Ga₂AlAs₃ (Cm, No. 8); PBEsol; separation of the closest pair of atoms 2.458 angstrom
Zn₂SSe (R3m, No. 160), neutral S vacancy, 28-atom supercell; PBEsol; average outward relaxation of the first-neighbor shell around the defect -0.209 angstrom; maximum host-atom displacement 0.695 angstrom
MgGeO₃ ilmenite, (0001) facet, thickness t = 4.6 Å; r²SCAN (remark: doubtful: it includes the strain energy of another functional's geometry); surface energy γ 1.16 J/m2
Si5C (I-4m2), neutral Si vacancy (site 2 of 3), 54-atom cell; r²SCAN; mean density of states in a window of roughly ±0.4 eV centred on EF 0.075 states/eV per atom
trigonal Te (P3121), (10-11) surface, 17.9 Å film; PBEsol; average nearest-neighbor distance ⟨dNN⟩ 2.825 angstrom; film thickness (nucleus to nucleus) 18.45 angstrom; separation of the closest pair of atoms 2.648 angstrom
Hf₂Zr₃N₅ (C2/m, No. 12), neutral Zr vacancy (site 1 of 2), 30-atom supercell; PBEsol; mean density of states in a window of roughly ±0.4 eV centred on EF 0.256 states/eV per atom
Li₄Nb₃Mn₃Te₂O₁₆ (Cm, No. 8); PBEsol (remark: not the ground state); calculated widest gap in the density of states around EF 0.468 eV; calculated highest occupied to lowest unoccupied eigenvalue gap 0.468 eV
TiOBr (Pmmn); LDA; mean density of states in a window of roughly ±0.2 eV centred on EF 0.487 states/eV per atom
Cd₃HgS₂Se₂ (Cm, No. 8), (010) facet, thickness t = 6.5 Å; PBE; electron affinity χ 4.25 eV
Si₄GeC₃ (P4̄3m, No. 215), neutral Ge vacancy, 32-atom supercell, elemental reference states; PBEsol; E_form 0.93 eV
O3-NaCoO₂, (112̄0) facet, thickness t = 5.8 Å; PBEsol; work function φ 3.36 eV
MoRu₃Si₄ (P6̄m2, No. 187); PBEsol; average volume per atom 13.4 Å^3/atom
Co₂NiAl₃ (P3̄m1, No. 164), neutral Co-on-Al antisite defect (next to 6 Co and 2 Ni), 36-atom supercell, elemental reference states; PBE; E_form 1.65 eV
TiSiC2 (P63mc), Bi substituting for Ti, 25% Bi; PBE; length of lattice vector a 3.241 angstrom; c-axis length 11.42 angstrom; doped-site bond distance d_avg, averaged over the 4 nearest neighbours 2.475 angstrom; ΔV/V (per-atom volumes) 9.706 %
MoRu (P6̄m2, No. 187), (112̄0) facet, thickness t = 8.3 Å; r²SCAN; calculated band gap 0.00 eV [experiment: bulk Mo0.5Ru0.5 (alloy): band gap = 0 eV (a metal, no gap)]
AlGaB₂P₄ (P3m1, No. 156), neutral Al-on-B antisite defect (site 1 of 2), 32-atom supercell, elemental reference states; MACE-MPA-0 (machine-learned potential); E_form -0.71 eV
rutile GeO₂ (P4₂/mnm, No. 136), (100) facet, thickness t = 8.9 Å; PBE (remark: doubtful: it includes the strain energy of another functional's geometry); surface energy γ 0.87 J/m2
Bi2Te3 (R-3m), sheet, 2 layers; r2SCAN+D4; electron affinity χ 4.33 eV [experiment: Bi2Te3 (R-3m): electron affinity = 5.2 eV]
MgFeF₄, (100) thin film, film thickness ca. 10 Å, Miller indices {110} in the underlying tetragonal lattice, H substitution at the outermost F positions; r²SCAN; maximum site-projected spin moment 3.509 μB
alpha-NaAlO₂ (R3̄m, No. 166), neutral O vacancy, 28-atom supercell, +1.2% in-plane biaxial strain, (0001)-oriented in the ordered crystal's frame, pure-element reservoirs; PBE+D3(BJ) (remark: doubtful: it includes the strain energy of another functional's geometry); E_form 6.87 eV
In₃GaSe₄ (Cm, No. 8), two-dimensional structure, 2 ML; PBE+D3(BJ); cleavage energy 0.30 J/m2
CdZn₂S₃ (I4̄m2, No. 119), As dopant on a S site (next to 2 Cd and 2 Zn), 1 out of 15; r²SCAN; substitution energy E_sub 2.51 eV
Pt₂GeSi (Pmma, No. 51), (100) facet, thickness t = 7.5 Å; PET-OMAD-S (machine-learned potential); surface energy γ 0.72 J/m2
Hf₂ZrS₄Te₂ (C2/m, No. 12), two-dimensional structure, 2 ML; PBE+D3(BJ); cleavage energy 0.40 J/m2
W₂CO (P3m1, No. 156); PBEsol; mean density of states in a window of roughly ±0.2 eV centred on EF 0.357 states/eV per atom; average Fermi velocity 2.950 10⁵ m/s
MoO₃-II (P2₁/m, No. 11), two-dimensional structure, 1L nanosheet; r2SCAN+rVV10; average nearest-neighbor distance ⟨dNN⟩ 1.754 angstrom; thickness excluding van der Waals radii 6.264 angstrom; length of lattice vector a 3.662 angstrom; lattice parameter b 3.877 angstrom
alpha-Si₃N₄, Ga dopant on a Si site (site 1 of 2), 1 out of 12; PBEsol; substitution energy E_sub 3.86 eV
AlGaAs₂ (Cm, No. 8), (010) facet, thickness t = 11.9 Å; optB88-vdW (remark: doubtful: it includes the strain energy of another functional's geometry); surface energy γ 0.75 J/m2
Mo₄SSe₇ (Cm, No. 8), two-dimensional structure, 1L nanosheet; LDA (remark: doubtful); electron affinity χ 4.11 eV
LiF2H (R-3m); PBE; length of lattice vector a 3.042 angstrom; c-axis length 13.26 angstrom [experiment: a = 3.003, c = 13.186 Å (CsCl2I type)]
Cu₂FeSnS₄ (Fmm2, No. 42), Ag dopant on a Cu site, 1 out of 8; PBEsol; length of lattice vector a 7.641 angstrom; lattice parameter b 7.645 angstrom; c-axis length 10.58 angstrom; doped-site bond distance d_avg, averaged over the 4 nearest neighbours 2.457 angstrom; ΔV/V (per-atom volumes) 1.692 %
YGaO₃ (R32, No. 155); r²SCAN; B0 180 GPa